Calculated properties

We ran LDA on a bilayer of H-MoSTe (Te-Mo-S from the bottom) on WSe2 midway between AbA BaB and AbA CbC stacking (sites labeled bottom to top, uppercase for anions and lowercase for cations, strained to the same lattice parameter) (remark: not checked against measurements) and found that its energy relative to AbA BaB stacking is 41.82 meV per unit cell, its interlayer spacing between the facing atomic planes is 3.463 Å and its electrostatic potential step (vacuum above minus below) is -1319.7 mV.
When a bilayer of WSSe (Se-W-S from the bottom) on WSSe (S-W-Se from the bottom) in AbA CbC stacking (bottom-up stacking notation, uppercase anions) is calculated with HSE06-D3(BJ) on r²SCAN+rVV10 geometries (remark: not checked against measurements; sensitive to the layer spacing, which this method didn't relax), the energy relative to AbA BaB stacking is 44.72 meV per unit cell.
When a bilayer of WSSe (Se-W-S from the bottom) on MoSSe (S-Mo-Se from the bottom) in AbA AcA stacking (sites labeled bottom to top, uppercase for anions and lowercase for cations, strained to the same lattice parameter) is calculated with rev-vdW-DF2 (remark: not checked against measurements; sensitive to the choice of valence shells), the energy relative to AbA BaB stacking is 71.19 meV per unit cell and the interlayer spacing between the facing atomic planes is 3.765 Å.
When a bilayer of MoSSe (S-Mo-Se from the bottom) in AbA AcA stacking (bottom-up stacking notation, uppercase anions) is calculated with HSE06-D3(BJ) on r²SCAN+rVV10 geometries (remark: not checked against measurements; sensitive to the layer spacing, which this method didn't relax), the energy relative to AbA BaB stacking is 122.34 meV per unit cell.
We ran LDA on WSSe on WSe2 (bilayer, AbA CbC, S-W-Se bottom to top) (sites labeled bottom to top, uppercase for anions and lowercase for cations, strained to the same lattice parameter) (remark: not checked against measurements) and found that its energy relative to AbA BaB stacking is 29.57 meV per unit cell, its interlayer spacing between the facing atomic planes is 3.102 Å, its electrostatic potential step (vacuum above minus below) is 584.8 mV, its interlayer shear mode of rigid layers is 11.3 cm-1 and its interlayer breathing mode of rigid layers is 22.7 cm-1.
When an antiparallel bilayer of MoSe2 on WSe2 with its upper layer shifted 1/6 of the cell's long diagonal from AbA AcA stacking (sites lettered from the bottom, anions in capitals, strained to a common lattice, AbA BaB is at 1/3) is calculated with r²SCAN+rVV10 (remark: not checked against measurements), the energy relative to AbA BaB stacking is 46.45 meV per unit cell, the interlayer spacing between the facing atomic planes is 3.600 Å and the electrostatic potential step (vacuum above minus below) is -23.4 mV.